DFT results

crystal, symmetry, case, functional, remark, result
gaseous SI2, -, name: sulfur diiodide, ωB97X-D3(BJ), -, S Hirshfeld charge -0.05 e; Hirshfeld partial charge on each iodine atom 0.02 e
TlBi2, "P6/mmm, no. 191", r2SCAN structure, HSE06 hybrid DFT, "without dispersion, so weakly bound layers or chains may lie too far apart; the lattice has imaginary phonons at 295 K in one or more functionals", "product of bulk resistivity and electron mean free path for current along a, with constant mean free path 11.8 ×10⁻¹⁶ Ω m²; product of bulk resistivity and electron mean free path for current along c, with constant mean free path 8.60 ×10⁻¹⁶ Ω m²; ρλ (constant λ, from direction-averaged σ) 10.5 ×10⁻¹⁶ Ω m²"
α-cristobalite SiO2(101) slab with 4.9 single Si–OH groups per square nanometer of surface, -, "reaction O-SiH2I* + H → O-SiHI* + H2 (hydrogen abstraction by a radical; following O-H* + SiH2I2 → O-SiH2I* + HI; the grafted Si is bonded to one O of the surface), 1.63 nm² cell", r²SCAN+rVV10, -, "net change over the step in the simulation cell's out-of-plane dipole (positive outwards, initial surface to final surface, any gas-phase product removed) -0.04 e Å"
HfSiO4, I41/amd, "vacancy of O next to a vacancy of Si, in its lowest form at each charge", HSE06 hybrid DFT, the supercell may bias an open shell's anisotropy; not checked against measurements, "(-2/-3) charge transition level above the VBM at -1.5% hydrostatic volume change 6.195 eV; (-2/-3) charge transition level above the VBM at +1.5% hydrostatic volume change 6.098 eV; defect level E(-2/-3) − E_v, (001) biaxial strain of -2% 6.140 eV; defect level E(-2/-3) − E_v, (001) biaxial strain of +2% 6.156 eV; (-2/-3) charge transition level above the VBM at -1% strain under uniaxial stress along [100], most favorable defect orientation 6.180 eV; (-2/-3) charge transition level above the VBM at +1% strain under uniaxial stress along [100], most favorable defect orientation 6.185 eV"
dissociation of adsorbed BF into adsorbed B and F on Mo(321), -, -, optB88-vdW//rev-vdW-DF2, the same calculation in rev-vdW-DF2 missed its lab check, "forward barrier E_a,fwd, referenced to the adsorbed reactant 0.63 eV"
non-crystalline InGaZnO4, -, "H atom (neighbours Zn at 1.62 Å (which has 3 O), In at 1.91 Å (4 O); nearest O at 2.45 and 2.58 Å) at an O vacancy holding one H (charge -1; as H on metal; the missing O was bonded to 1 In, 1 Ga and 1 Zn; nearest metals Ga at 1.4 Å, In at 1.7 Å, Zn at 2.2 Å, Zn at 3.3 Å and In at 3.5 Å)", r2SCAN meta-GGA, "such values missed their lab check, which had only other elements; a learned potential made the glass; metals trap two of the electrons, and in HSE06 such forms are almost never as stable as charge +1", C_Q (e²qQ/h) of ²H 0.093 MHz; electric field gradient asymmetry parameter 0.02
gas-phase electron-impact dissociative ionization e + WO2(NH2) → WO(NH2)⁺ + O + 2e, -, -, B2GP-PLYP-D3(BJ)//ωB97X-D3(BJ), not checked against measurements; a ground state's spin is unsure, thermochemical threshold at 0 K 15.22 eV
isolated neutral Si–Ir atom pair, -, "lowest electronic state found, relative to the separate atoms", scalar-relativistic ωB97M-V, "not checked against measurements; lacks spin-orbit coupling, which matters here", interatomic potential energy U(r) at r = 1.5 Å 6.367 eV; interatomic potential energy U(r) at r = 1.6 Å 1.641 eV; interatomic potential energy U(r) at r = 1.8 Å -3.182 eV; interatomic potential energy U(r) at r = 2 Å -4.685 eV
gaseous [V(iPr)4]2, -, -, r²SCAN-D4//PBE0-D3(BJ), a ground state's spin is unsure, ΔE_ST (E_T − E_S) 0.0 kJ/mol
"Si(100)-p(2×2) + 5.1 F/nm², adsorbed on the bare buckled-dimer surface", -, 1.18 nm² cell, r²SCAN+rVV10, this method missed its lab check on level shifts, "energy of the slab's highest occupied electronic state, with the vacuum level at zero -6.32 eV; E_LUMO − E_vac of the slab -5.33 eV"
parallel bilayer of boron phosphide on WS2 with its upper layer shifted 7/12 of the cell's long diagonal from AbA Ab stacking, -, "sites lettered from the bottom, anions in capitals, strained to a common lattice, AbA Bc is at 1/3", r²SCAN+rVV10, not checked against measurements, energy relative to AbA Bc stacking 33.82 meV per unit cell; distance from the top atomic plane of the lower layer to the bottom atomic plane of the upper layer 3.624 angstrom; electrostatic potential of the top vacuum region relative to the bottom one 119.1 mV
*Al(CH3)2ClI → *Al(CH3)2I + *Cl on the Al/Sc-terminated Al3Sc(111) facet, -, -, rev-vdW-DF2, this method missed its lab check, "forward barrier E_a,fwd, referenced to the adsorbed reactant 0.29 eV"
"NiAl(110) slab, initially bare, with Cl surface coverage of 13.0 atoms per square nanometre", -, "removal of one surface atom as Ni(g), 0.92 nm² cell", r²SCAN+rVV10, "not checked against measurements; a rebuilt layer, which a real surface needn't reach; an upper bound; r2SCAN+rVV10's magnetism here may be an artefact", "minimum removal energy over the sites sampled, any ligands coming from the surface 5.09 eV"
tetragonal (P42/nmc) HfO2 with Ce on 12.5% of the cation sites, -, "clamped to the polar phase's (001) plane at +2% biaxial strain, in its own lowest orientation, one quasi-random Hf28Ce4O64 cell", HSE06 on r²SCAN+rVV10 geometries, "not checked against measurements; the tetragonal cell is distorted, and is tetragonal only on average", theoretical band gap (counting any defect levels) 3.97 eV
the gas-phase reaction YCp2(SiMe3) → YCp2 + SiMe3, -, -, ωB97M(2)//PBE0-D3(BJ), not checked against measurements, BDE at 298 K 245.6 kJ/mol
tin impurity at the Σ5 (310)[001] symmetric tilt boundary in fcc rhodium, -, "substituting for Rh, 4.38 solute atoms per nm²", r2SCAN meta-GGA, the solute changed the boundary's structure, shortest Sn-Rh contact 2.70 angstrom; net atomic charge of the Sn solute from Bader analysis 0.82 e; normal expansion relative to the clean grain boundary 0.18 angstrom